Computed values

| Crystal | Case | Method | C_Q(⁶⁹Ga) [MHz] | Voronoi spin population of the atom [electrons] |
|---|---|---|---|---|
| alpha-gallium(III) nitride | point defect Pd_{Ga}, charge +1, spin 1, about C3v symmetry, nucleus: Ga with 4 N at 1.93 to 1.94 Å, 3.24 Å from the atom with the most spin, mean of 6 alike | DD-PBE0 on HSE06 geometries | 7.73 | 0.006 |